DFT results

r2SCAN meta-GGA predicts that CuSbZn (space group F-43m) has a Cu–Sb nearest-neighbor distance of 2.62 angstrom and a Cu–Zn nearest-neighbor distance of 2.62 angstrom.
r2SCAN meta-GGA predicts that Li3O4Ru (space group P2/c) has a Bader volume averaged over Li sites of 2.9 Å^3, a Bader volume averaged over Ru sites of 9.8 Å^3 and a Bader volume averaged over O sites of 13.1 Å^3.
r2SCAN meta-GGA gives Ca4Cu3Ga (space group Pmm2) a width of the hyperbolic region of 0.00 eV and a ⟨ε2^inter⟩ (800–2500 nm) of 31.
r2SCAN meta-GGA predicts that InMg2Si (space group P2_1/m) has a shear elastic modulus of 23.9 GPa, an elastic modulus (E) of 62.3 GPa, a Poisson ratio of 0.30, a mass density of 3.78 g cm⁻³, an inverse volume compressibility of 51.1 GPa and an A^U of 0.76.